Computed values

## Mg11Au4In9 (space group Cmmm)
r2SCAN results
DOS at E_F with SOC: 0.34 per eV per atom

## NiZnSiO4 (space group Cmcm)
r2SCAN+U results
C44: 81.9 GPa
C55: 39.0 GPa
C66: 67.2 GPa

## Ga4Au3Sr (space group P4/mmm)
r2SCAN results
V_zz at the Sr nucleus: 4.94 ×10²¹ V/m²
Sr quadrupolar asymmetry parameter η_Q: 0.00
magnitude of C_Q(Sr): 36.5 MHz
position of the highest-frequency peak in the strontium NQR spectrum: 6.08 MHz
V_zz at the Ga nucleus: -2.27 ×10²¹ V/m²
Ga quadrupolar asymmetry parameter η_Q: 0.73

## PtCoF6 (space group P-31c)
r2SCAN+U results
modulus of the Co atomic spin moment with SO coupling: 2.64 Bohr magnetons
total spin magnetic moment with spin-orbit coupling: 2.99 μB per formula unit

## Ba2Sb2S5 (space group Ima2)
r2SCAN+rVV10 shifted to the HSE06 gap results
long-wavelength refractive index: 2.74
ε_inf: 7.51
n at 589 nm: 3.28
long-wavelength birefringence: 0.130
birefringence at a wavelength of 589 nm: 0.235
direct-transition absorption onset at α = 1 × 10⁴ cm⁻¹: 1.59 eV

## Al4ZnAu3Sr2 (space group P-4m2)
r2SCAN results
C11: 129 GPa
C12: 37.2 GPa
C13: 63.9 GPa
C33: 117 GPa
C44: 29.2 GPa
C66: 26.0 GPa

## MnSc5 (space group C2/m)
r2SCAN results
average Bader volume of Sc: 20.1 Å3
average Bader volume of Mn: 35.3 Å3

## Ti20Si12C (space group P2/m)
r2SCAN results
product of resistivity and electron mean free path along the least favourable axis: 36.8 ×10⁻¹⁶ Ω m²

## UTl3I2F6 (space group C2/m)
r2SCAN+U results
computed band gap: 1.3 eV

## ScRuGa5 (space group P4/mmm)
r2SCAN results
number of electrons in occupied 3d states per Sc atom: 2.1
band center ε_3d − E_F of occupied Sc states: -2.29 eV
number of electrons in occupied 4d states per Ru atom: 7.6
band center ε_4d − E_F of occupied Ru states: -2.54 eV
number of electrons in occupied 4s states per Ga atom: 1.1
band center ε_4s − E_F of occupied Ga states: -6.69 eV

## HfCdCs2S4 (space group Fddd)
r2SCAN+rVV10 shifted to the HSE06 gap results
a-axis refractive index at 589 nm: 2.12
b-axis refractive index at 589 nm: 2.06
refractive index at 589 nm for light polarized along c: 2.03

## Nb4SnSe8 (space group C2/m)
r2SCAN+rVV10 results
formation enthalpy: -0.9 eV/atom